[PBEsol on HSE06 geometries] theta-alumina, Al vacancy, charge -2, spin 1/2, on the Al site with 4 O at a mean 1.77 Å, about Cs symmetry, nucleus: Al with 4 O at 1.75 to 1.77 Å, 4.31 Å from the atom with the most spin, mean of 2 alike (remark: the sign means little, as η is near 1): aluminum-27 nuclear quadrupole coupling eQV_zz/h = 5.46 MHz
[r²SCAN+rVV10 with PBEsol's Born charges and ε∞] rutile-phase TiO2 containing 1 Be and 2 Ta in place of Ti atoms per 8 formula units, most stable arrangement identified, unstressed, Cm (No. 8), ideal rutile frame with a ≤ b, mechanically clamped monodomain at 0 K (remark: this method missed its lab check; the rutile cell is partly reconstructed; the cell is polar, so this may be a frozen ferroelectric's response; undoped rutile TiO2 comes out much too soft): smallest eigenvalue of the static dielectric tensor = 53.1, second-largest eigenvalue of the total (electronic + ionic) dielectric tensor = 54.5, maximum principal static relative permittivity = 103
[DD-RSH-CAM] bromellite (beryllium oxide), Ru atom occupying a Be lattice site (remark: less sure for a partly filled d or f shell; the carriers may be the host's own; a charge may not be stable; the host's gap may be too wide): E(3+/2+) - E_VBM = 1.27 eV, E_CBM - E(3+/2+) = 10.40 eV
[r²SCAN+rVV10] single Hf atom on freestanding 1H-WS2 monolayer with two adjacent S column vacancies (four S atoms missing), as-landed position, N_sheet = 77 with PBC: highest occupied level relative to vacuum on the atom side = -5.27 eV, ε_LUMO relative to E_vac on the atom's side = -4.31 eV
[r2SCAN meta-GGA] rutile titanium dioxide in No. 136, Ag interstitial (remark: the spin is unsure; a lower state may be missing; the guest may have taken a host atom's site): no. of unpaired electrons for defect charge +2 = 1, no. of unpaired electrons for defect charge +1 = 0.0, local magnetic moment on the Ag atom in charge state +2, within its PAW sphere = 0.45 μB
[r²SCAN+rVV10] Ge monolayer on Si(001)-(2×1), bare except at the reaction site, reaction SiH2Cl* → SiH2* + Cl* (decomposition of an adsorbed fragment; the group's Cl moves to a surface Ge atom that is three or more bonds from its site, and its Si atom bonds to a surface Ge atom that is two bonds from its site) at the two atoms of one dimer (Ge-SiH2Cl and Ge-Cl), periodic surface cell, 2.36 nm² (remark: this method missed its lab check on barriers; a state with two lone dangling bonds may have a lower, spin-polarized form): forward activation energy = 0.87 eV, activation energy for the back reaction = 0.57 eV
[B2GP-PLYP-D3(BJ)//ωB97X-D3(BJ)] gaseous RuF3, name: ruthenium trifluoride (remark: not checked against measurements): vertical IP = 10.84 eV, adiabatic electron affinity EA_ad = 3.02 eV, vertical photodetachment energy of the anion = 3.92 eV
[ωB97X-D3(BJ)] gaseous Ru(OH)2⁻, quartet, anion of: dihydroxoruthenium: zero-point vibrational energy (ZPVE) = 0.647 eV, lowest harmonic frequency = 134 cm⁻¹, highest vibrational frequency in the harmonic approximation = 3876 cm⁻¹
[ωB97M-V/C-PCM//B3LYP-D4] Si-H bond breaking in SiHF2-H (etch species: OH⁻, solvent: water), microsolvated by 3 extra waters, 1 mol/L etchant, associative route, not the most favorable path found (remark: this method missed its lab check; rough, as a constrained structure stands in for a saddle): ΔG‡(25 °C, largest rise from reactants or any earlier minimum) = 88.3 kJ mol⁻¹
[PBEsol on rescaled r²SCAN geometries] Mo3Al in No. 223, substrate-free layer, 0.43 nm thick, parallel to the (100) plane, 3 atomic planes, Al/Mo termination top and bottom (remark: this method missed its lab check on elements' work functions): workfunction ϕ = 4.67 eV
[PBE0-D3(BJ)//ωB97X-D3(BJ)] MoCl5 + CH3CH(CH3)OH → Mo(CH3CH(CH3)O)Cl4 + HCl (protonolysis, gas phase) (remark: the same calculation in ωB97M-V missed its lab check on transition metals' reaction enthalpies): ΔH of reaction at 298 K = -50.7 kJ mol⁻¹
[HSE06 on r²SCAN geometries] amorphous In-Ga-Zn oxide (In:Ga:Zn = 4:1:1), In atom (neighbours O at 2.12, 2.19, 2.20, 2.28, 2.30 and 2.31 Å; nearest metal Ga at 3.13 Å; 3.01 Å from the defect) at interstitial H (charge 0; as H on metal; nearest metals In at 2.2 Å, In at 2.6 Å, Ga at 2.6 Å, In at 2.7 Å and In at 3.0 Å) (remark: a learned potential made the glass; the structure isn't a minimum in HSE06; this form is never the stable one in HSE06): N_s↑ − N_s↓ in the atom's PAW sphere = -0.001 electrons, p-orbital spin population in the atom's PAW sphere = -0.001 electrons, local d spin magnetization in the PAW sphere = 0.000 electrons
[B2GP-PLYP-D3(BJ)//ωB97X-D3(BJ)] gas-phase dissociation GeMe2(NMe2) → GeMe(NMe2) + CH3 (remark: not checked against measurements): dissociation energy at 0 K = 1.42 eV
[r²SCAN+rVV10] bare W(110), tetrakis(dimethylamido)hafnium adsorbed on a full inhibitor layer of 1,3-dimethylimidazol-2-ylidene (bound by IMe → C5H7N2* + ½ H2; 3.4 per nm²), 1.48 nm² cell (remark: not checked against measurements): molecular E_ads, negative for exothermic adsorption = -0.75 eV
[LAK + Boltzmann transport with a constant mean free path] ZrSb2 in Pnnm, r2SCAN structure, axes c < a < b (remark: the same calculation in r2SCAN missed its lab check; the mean Hall coefficient's sign depends on the scattering that is assumed; so anisotropic that a polycrystal's value can lie far from the mean): ordinary Hall coefficient for B ∥ a and ω_cτ ≪ 1 at 295 K (R_H < 0 for electrons) = 20.2 ×10⁻¹⁰ m³/C, ordinary Hall coefficient R_0 at 295 K in a weak field parallel to b (negative for electron-like carriers) = 18.6 ×10⁻¹⁰ m³/C, ordinary Hall resistivity per unit field ρ_H/B at 295 K for weak B along c (negative for electron-like conduction) = -46.9 ×10⁻¹⁰ m³/C, direction-averaged initial slope dρ_H/dB of the ordinary Hall resistivity at 295 K (negative if electron-like) = -2.70 ×10⁻¹⁰ m³/C
[RPBE//rev-vdW-DF2] reaction CHCHCH(O)CHCCC* + O* → CCHCH(O)CHCCC* + OH* on the Ru(10-11) surface (remark: not checked against measurements): energy of reaction with all species adsorbed separately = -0.09 eV